formula  case  functional  remark  result
(0001) face of beta-Si3N4 carrying 6.0 NH2 sites and 6.0 NH sites per nm²  band of the Si-N stretch of NH2 bonded to Si (2 modes per cell) at the reacting site after the step N-H* + Si(nPr)(OMe)3 → N-Si(nPr)(OMe)2* + MeOH, cell area 1.5 nm²  r²SCAN+rVV10  such values missed their lab check in r2SCAN+rVV10; the product may have lower forms  harmonic wavenumber (intensity-weighted mean) 843 cm-1; harmonic wavenumber with D in place of H 800 cm-1
reaction 2 Ni(acac)2(g) + 7 Al(CH3)3(g) + 13/2 H2(g) → Ni2Al3(s) + 4 Al(acac)(CH3)2(g) + 13 CH4(g)  acac: acetylacetonate  ωB97M(2) with measured sublimation enthalpies and rev-vdW-DF2's formation energy of the solid  the same calculation in ωB97M-V missed its lab check  reaction enthalpy at 298 K -18.99 eV
bare GaAs(110)  band of the antisymmetric Mo-O stretch of O bonded to Ga and Mo (one mode per cell) at the reacting site after the step MoO2Cl2 → MoO2Cl* + Cl*, 1.4 nm² cell  PBEsol  not checked against measurements; the product may have lower forms; rough, from few k-points  infrared intensity (per cell, summed over both in-plane directions) 400 km/mol
tetragonal (P4mm) PbZr0.5Ti0.5O3(001) sandwiched between short-circuited Pd(001) electrodes  17 cation planes thick, ending in PbO, ordered alloy, fcc Pd strained to fit the film, single domain, at the interface that the polarization points away from  r²SCAN+rVV10  not checked against measurements; an interface reacted  areal density of contacts from the film's O to the electrode's Pd 12.6 per nm²; shortest length of contacts from the film's O to the electrode's Pd 2.24 Å; mean length of contacts from the film's O to the electrode's Pd 2.24 Å; areal density of contacts from the film's Pb to the electrode's Pd 25.2 per nm²; shortest length of contacts from the film's Pb to the electrode's Pd 3.06 Å; mean length of contacts from the film's Pb to the electrode's Pd 3.06 Å